Task: estimate the DFT (r2SCAN) result for the V(Bi)× defect (site 3 of 3) in tetragonal La₂RhBi₄ [P4̄m2] (28-atom cell, from the pure elements).
Answer: formation energy 2.09 eV

Q: What does DFT (LDA) give for the V(Cu)× defect in tetragonal Ir₃Cu [P4/mmm] (32-atom cell, Cu-rich) (remark: doubtful: it includes the strain energy of another functional's geometry)?
A: The formation energy is 2.45 eV.

Q: What does HSE06+D3(BJ) give for the V(Al)× defect (next to 1 Ga and 3 Te) in trigonal ordered Ga₀.₇₅Al₀.₂₅Te₀.₂₅Se₀.₇₅ [P3m1] (64-atom cell, from the pure elements) (remark: doubtful: it includes the strain energy of another functional's geometry)?
A: The formation energy is 2.60 eV.

Q: What does DFT (LDA) give for the V(Co)× defect in cubic Co₃Sn₇ [Im3̄m] (40-atom cell, Co-rich) (remark: doubtful: it includes the strain energy of another functional's geometry)?
A: The formation energy is 1.03 eV.

Task: estimate the r²SCAN+rVV10 result for the Nᵢ× defect in tetragonal PdNiGe [P4/nmm] (24-atom cell, from the pure elements).
Answer: formation energy 3.91 eV

Q: What does BEEF-vdW give for the V(Co)× defect (site 2 of 2) in tetragonal WCo₂Pt [I4̄m2] (36-atom cell, from the pure elements) (remark: doubtful: it includes the strain energy of another functional's geometry)?
A: The formation energy is 1.87 eV.

Q: What does r²SCAN+SOC give for the V(Rh)× defect (site 3 of 3) in tetragonal Sr₂Rh₄CuSb₃ [P4̄m2] (30-atom cell, from the pure elements) (remark: doubtful: it includes the strain energy of another functional's geometry)?
A: The formation energy is 0.57 eV.

Q: What does DFT (LDA) give for the V(Se)× defect (next to 3 In and 1 Mg) in tetragonal MgIn₅Se₈ [I4̄m2] (28-atom cell, from the pure elements) (remark: doubtful: it includes the strain energy of another functional's geometry)?
A: The formation energy is 2.82 eV.

Q: What does optB88-vdW give for the Co(Ir)× defect in rhombohedral IrCo₂Al₄ [R3̄m] (28-atom cell, from the pure elements) (remark: doubtful: it includes the strain energy of another functional's geometry)?
A: The formation energy is 0.68 eV.

Task: estimate the hybrid DFT (HSE06) result for a neutral Ca vacancy in CsRbCa2Bi2 [P4mm] (24-atom cell, from the pure elements) (remark: doubtful: it includes the strain energy of another functional's geometry).
Answer: formation energy 3.63 eV

Task: estimate the r²SCAN+SOC result for the Zr(Hf)× defect in hexagonal HfZr₂ [P6/mmm] (36-atom cell, Zr-rich) (remark: doubtful: it includes the strain energy of another functional's geometry).
Answer: formation energy -0.04 eV

Q: What does hybrid DFT (HSE06) give for the Rh(Ga)× defect in rhombohedral YRh₄Ga₂Al [R3̄m] (32-atom cell, from the pure elements) (remark: doubtful: it includes the strain energy of another functional's geometry)?
A: The formation energy is 1.86 eV.

Q: What does DFT (PBEsol) give for a neutral Ni vacancy (5-fold site) in Ca2Ni3CuGa4 [P-4m2] (30-atom cell, from the pure elements)?
A: The formation energy is 0.75 eV.

Q: What does DFT (PBEsol) give for the V(Al)× defect (site 1 of 2) in monoclinic Hf₄Ta₂Al₃C₃ [C2/c] (24-atom cell, from the pure elements)?
A: The formation energy is 3.15 eV.

Q: What does hybrid DFT (HSE06) give for the Hg(Cl)× defect (site 2 of 3) in monoclinic Hg₂AsCl₂ [C2/m] (40-atom cell, from the pure elements) (remark: doubtful: it includes the strain energy of another functional's geometry)?
A: The formation energy is 2.19 eV.

Q: What does BEEF-vdW give for the V(Te)× defect in monoclinic Ca₂TeO₅ [C2/c] (32-atom cell, from the pure elements) (remark: doubtful: it includes the strain energy of another functional's geometry)?
A: The formation energy is 8.46 eV.

Q: What does rVV10 give for the W(Te)× defect (site 1 of 3) in trigonal NbW₃S₅Te₃ [P3m1] (36-atom cell, from the pure elements)?
A: The formation energy is 3.77 eV.

Task: estimate the BEEF-vdW result for a neutral Y interstitial in Y3RhSi3 [P-1] (28-atom cell, from the pure elements) (remark: doubtful: it includes the strain energy of another functional's geometry).
Answer: formation energy 4.18 eV

Task: estimate the SevenNet-l3i5 (machine-learned potential) result for a neutral Mo vacancy in NbWMoCo5 [Amm2] (32-atom cell, from the pure elements).
Answer: formation energy 1.32 eV

Task: estimate the MACE-MPA-0 (machine-learned potential) result for the V(Ag)× defect (next to 7 Ag, 2 Au and 2 Zn) in trigonal Au₃Ag₇Zn [P3] (33-atom cell, from the pure elements).
Answer: formation energy 0.64 eV

Task: estimate the MACE-MPA-0 (machine-learned potential) result for a neutral Co vacancy in NbCoTe2 [P3m1] (36-atom cell, from the pure elements) (remark: doubtful: it includes the strain energy of another functional's geometry).
Answer: formation energy 0.25 eV

Task: estimate the hybrid DFT (HSE06) result for the V(Y)× defect in rhombohedral YPt₄GaAl₂ [R3̄m] (32-atom cell, from the pure elements) (remark: doubtful: it includes the strain energy of another functional's geometry).
Answer: formation energy 5.79 eV

Task: estimate the hybrid DFT (HSE06) result for a neutral In vacancy (site 4 of 8) in Au5In8Sb2 [Cm] (45-atom cell, from the pure elements) (remark: doubtful: it includes the strain energy of another functional's geometry).
Answer: formation energy 0.13 eV

Task: estimate the DFT (r2SCAN) result for the V(Pd)× defect in orthorhombic Rb₂PdSSe [Imm2] (35-atom cell, from the pure elements).
Answer: formation energy 2.63 eV

Q: What does HSE06+D3(BJ) give for the Ta(Hf)× defect (next to 2 Se and 4 Te) in monoclinic Hf₂TaSe₃Te₃ [Cm] (27-atom cell, from the pure elements) (remark: doubtful: it includes the strain energy of another functional's geometry)?
A: The formation energy is 2.01 eV.

Task: estimate the DFT (PBEsol) result for a neutral Pd vacancy (6-fold site) in LaPd4B [P6/mmm] (36-atom cell, from the pure elements).
Answer: formation energy 1.63 eV

Q: What does DFT (PBEsol) give for the Krᵢ× defect in tetragonal Zr₂CuAs₄ [P4̄m2] (28-atom cell, from the pure elements)?
A: The formation energy is 6.26 eV.

Q: What does mBEEF give for a neutral N vacancy in Ca3GaN [Pm-3m] (35-atom cell, from the pure elements) (remark: doubtful: it includes the strain energy of another functional's geometry)?
A: The formation energy is 1.98 eV.

Task: estimate the SevenNet-0 (machine-learned potential) result for the Mg(In)× defect in hexagonal Mg₃In [P6₃/mmc] (24-atom cell, In-rich).
Answer: formation energy 0.42 eV

Task: estimate the r²SCAN+D3(BJ)-ATM result for the Zn(Mg)× defect (site 2 of 2) in orthorhombic ordered Mg₀.₅Zn₀.₅O [Cmmm] (24-atom cell, from the pure elements).
Answer: formation energy 2.97 eV

Task: estimate the hybrid DFT (HSE06) result for the Oᵢ× defect in tetragonal LaScZn₂ [P4/mmm] (32-atom cell, from the pure elements) (remark: doubtful: it includes the strain energy of another functional's geometry).
Answer: formation energy -4.35 eV

Task: estimate the r²SCAN+D3(BJ) result for the V(Zn)× defect in rhombohedral zinc telluride [R3̄m] (28-atom cell, Te-rich).
Answer: formation energy 1.06 eV